Computed values

At the r²SCAN level, triclinic Li2 Mo2 O10 Pu1 (P-1, triclinic) shows a sizes of spin moments (with spin-orbit coupling, Pu) of 1.52 μB and a net spin moment (with spin-orbit coupling) of 1.87 μB per formula unit.

At the r²SCAN level, tetragonal Cr1 Pd3 Pt12 (P4/mmm, tetragonal) shows a sizes of spin moments (with spin-orbit coupling, Cr) of 3.05 μB.

According to r2SCAN+U+rVV10, monoclinic Cl8 Mn2 Sb1 Tl1 (C2/m, monoclinic) has a sizes of spin moments (with spin-orbit coupling, Mn) of 4.27 μB.

According to r2SCAN+U, orthorhombic H2 Na3 O6 Pu1 (Fdd2, orthorhombic) has a sizes of spin moments (with spin-orbit coupling, Pu) of 0.97 μB and a net spin moment (with spin-orbit coupling) of 0.96 μB per formula unit.